DFT results

r²SCAN+U predicts that NaCo(CO₃)₂ (No. 148) has a density of 3.46 g/cm³ and an energy above competing phases of -15 meV/atom.
DFT (r2SCAN) predicts that Tl₄SiO₄ (No. 198) has a density of 7.93 g/cm³, an energy above competing phases of 25 meV/atom and a cohesive energy of 4.20 eV/atom.
r²SCAN+rVV10 gives MgAu₂S₂ (magnesium gold sulfide) (No. 92) a density of 7.05 g/cm³, an energy above competing phases of 46 meV/atom and a cohesive energy of 3.79 eV/atom.
r²SCAN+rVV10 gives Fe2SBr2 (P21/m) a density of 4.43 g/cm³, an energy above competing phases of 24 meV/atom and a cohesive energy of 3.79 eV/atom.
DFT (r2SCAN) predicts that Mg₅Se₃S₂ (No. 166) has a density of 3.63 g/cm³, an energy above competing phases of 19 meV/atom and a cohesive energy of 3.74 eV/atom.
DFT (r2SCAN) gives orthorhombic Ca₂Sn a density of 3.45 g/cm³ and a cohesive energy of 3.24 eV/atom. Experimentally, it has a density of 3.47 g/cm³ (single crystal, 273 K).
r²SCAN+rVV10 gives RuPoBr6 (R-3) a density of 5.93 g/cm³, an energy above competing phases of 77 meV/atom and a cohesive energy of 2.63 eV/atom.
DFT (r2SCAN) gives Ag₂InAlO₄ (silver indium aluminum oxide) (No. 12) a density of 6.82 g/cm³, an energy above competing phases of 43 meV/atom and a cohesive energy of 4.56 eV/atom.
DFT (r2SCAN) predicts that Sc₂MoN₃ (scandium molybdenum nitride) (No. 21) has a density of 5.83 g/cm³, an energy above competing phases of 14 meV/atom and a cohesive energy of 6.30 eV/atom.
DFT (r2SCAN) predicts that Mg₂Ga₂O₅ (magnesium gallium oxide) (No. 12) has a density of 4.96 g/cm³, an energy above competing phases of 13 meV/atom and a cohesive energy of 5.10 eV/atom.
DFT (r2SCAN) predicts that La₄Zn₅P (lanthanum zinc phosphide) (No. 164) has a density of 6.43 g/cm³, an energy above competing phases of 143 meV/atom, a cohesive energy of 3.18 eV/atom and a states at Fermi level of 0.61 per eV per atom.
r²SCAN+U predicts that ZnNi₂GeO₅ (No. 5) has a density of 6.23 g/cm³ and an energy above competing phases of 61 meV/atom.
DFT (r2SCAN) predicts that Ga₂Te₃ (gallium telluride) (No. 44) has a density of 5.37 g/cm³, an energy above competing phases of 10 meV/atom and a cohesive energy of 2.89 eV/atom. Experiment gives Ga2Te3 (F-43m) a cohesive energy of 3.04 eV per atom (heats of formation). Experiment gives Ga2Te3 (sphalerite, F-43m) a density of 5.75 g/cm³.
DFT (r2SCAN) predicts that BaTi5GaN2 (Pbcm) has a density of 4.55 g/cm³, an energy above competing phases of 85 meV/atom, a cohesive energy of 5.26 eV/atom and a states at Fermi level of 0.62 per eV per atom.
r²SCAN+rVV10 predicts that RhZrTe4 (P-3m1) has a density of 7.13 g/cm³, an energy above competing phases of 23 meV/atom, a cohesive energy of 4.38 eV/atom and a states at Fermi level of 0.37 per eV per atom.
r²SCAN+rVV10 predicts that AgCuPtS₂ (silver copper platinum sulfide) (No. 36) has a density of 7.80 g/cm³ and a cohesive energy of 4.12 eV/atom.
DFT (r2SCAN) gives the Mn-Hg-Ga compound Mn₂HgGa (No. 123) a density of 9.70 g/cm³, an energy above competing phases of 92 meV/atom, a cohesive energy of 2.49 eV/atom and a states at Fermi level of 0.57 per eV per atom.
DFT (PBEsol) predicts that Zr₃O (zirconium oxide) (No. 180) has a density of 6.90 g/cm³, an energy above competing phases of 22 meV/atom and a states at Fermi level of 0.63 per eV per atom.
DFT (r2SCAN) predicts that W3O5 (P21/c) has a density of 10.39 g/cm³, an energy above competing phases of 100 meV/atom, a cohesive energy of 6.63 eV/atom and a states at Fermi level of 0.07 per eV per atom.
DFT (r2SCAN) gives the Ti-Mo-Fe compound Ti₂MoFe₆ (No. 156) a density of 7.38 g/cm³, an energy above competing phases of 63 meV/atom, a cohesive energy of 4.86 eV/atom and a states at Fermi level of 0.66 per eV per atom.
DFT (r2SCAN) predicts that the Ti-Ga-Sn compound TiGaSn (No. 139) has a density of 6.82 g/cm³, an energy above competing phases of 141 meV/atom, a cohesive energy of 3.83 eV/atom and a states at Fermi level of 0.38 per eV per atom.
DFT (r2SCAN) gives Ba₄Lu₂O₄(O₂)₃ (No. 13) a density of 6.73 g/cm³, an energy above competing phases of 113 meV/atom and a cohesive energy of 5.45 eV/atom.
r²SCAN+rVV10 gives RhMo₂Te₄ (rhodium molybdenum telluride) (No. 2) a density of 7.07 g/cm³, an energy above competing phases of 73 meV/atom, a cohesive energy of 4.26 eV/atom and a states at Fermi level of 0.30 per eV per atom.
DFT (r2SCAN) gives Zn₂InN (zinc indium nitride) (No. 1) a density of 6.99 g/cm³, an energy above competing phases of 38 meV/atom, a cohesive energy of 2.54 eV/atom and a states at Fermi level of 0.13 per eV per atom.
DFT (r2SCAN) predicts that Zr2Cr3Bi (P21/m) has a density of 7.95 g/cm³, an energy above competing phases of 218 meV/atom, a cohesive energy of 4.01 eV/atom and a states at Fermi level of 0.75 per eV per atom.
r²SCAN+rVV10 gives TcCCl₇ (No. 2) a density of 2.75 g/cm³, an energy above competing phases of 111 meV/atom and a cohesive energy of 3.22 eV/atom.
DFT (r2SCAN) predicts that LaCoSi₂ (lanthanum cobalt silicide) (No. 166) has a density of 5.88 g/cm³, an energy above competing phases of -29 meV/atom, a cohesive energy of 5.20 eV/atom and a states at Fermi level of 0.42 per eV per atom.
DFT (r2SCAN) gives Al₂IrO₅ (aluminum iridium oxide) (No. 12) a density of 6.03 g/cm³, an energy above competing phases of 134 meV/atom and a cohesive energy of 5.85 eV/atom.
r²SCAN+rVV10 gives ScSiBi₄ (No. 12) a density of 8.32 g/cm³, an energy above competing phases of 120 meV/atom, a cohesive energy of 3.38 eV/atom and a states at Fermi level of 0.40 per eV per atom.
DFT (r2SCAN) gives AgScIr2O6 (C2/m) a density of 8.93 g/cm³, an energy above competing phases of 28 meV/atom, a cohesive energy of 5.36 eV/atom and a states at Fermi level of 0.30 per eV per atom.
DFT (r2SCAN) gives SrCdI₄ (strontium cadmium iodide) (No. 63) a density of 4.28 g/cm³, an energy above competing phases of 35 meV/atom and a cohesive energy of 2.62 eV/atom.
DFT (r2SCAN) predicts that Fe₆CN₃ (No. 1) has a density of 6.47 g/cm³, an energy above competing phases of 238 meV/atom, a cohesive energy of 4.86 eV/atom and a states at Fermi level of 0.51 per eV per atom.